First-principles data

## monoclinic Co-Ni-Pt compound Co3Ni4Pt (space group P2/m)
GAM results
net moment: 1.08 μB per atom

## tetragonal Zr-Pd compound ZrPd (space group P4/nmm)
SCAN results
volume: 18.6 Å³ per atom

## hexagonal BFe6Si2 (space group P-62m), +1.5% biaxial strain in the (0001) plane
DFT-PBEsol results
theoretical band gap: 0.00 eV

## trigonal CrSe8Te3 (space group P-3m1)
DFT-HSE06 results
largest spin moment on one atom: 3.062 μB

## trigonal CrSe2Te4W2 (space group P3m1)
rev-vdW-DF2 results
net moment: 0.23 μB per atom

## orthorhombic rubidium indium iodide (RbIn3I4) (space group Cmmm)
DFT-PBEsol results
lowest optical phonon at the zone centre (negative if imaginary): 12.05 cm⁻¹

## monoclinic Au2HfSSe2 (space group C2/m)
DFT-PBEsol results
median energy of the optical transitions: 3.067 eV

## BaHfAs2O8 (space group P-3m1)
optPBE-vdW results
energy of formation: -2.35 eV per atom

## tetragonal CdHg2STe2 (space group I-4m2)
DFT-HSE06 results
theoretical smallest direct gap: 0.531 eV

## CeBr3 (space group Cmcm)
HSE06+D3(BJ) results
net moment: 0.25 μB per atom

## cubic Nb-Pt compound NbPt3 (space group Pm-3m)
AM05 results
density of states within about 0.2 eV of the Fermi level: 1.389 states/eV per atom
mean Fermi velocity: 2.466 10⁵ m/s

## monoclinic Mo3S4Se2 (space group Cm)
GFN1-xTB (tight binding) results
remark: doubtful: it relaxed to a cell whose proportions differ from the given one's by over 8%
volume: 18.4 Å³ per atom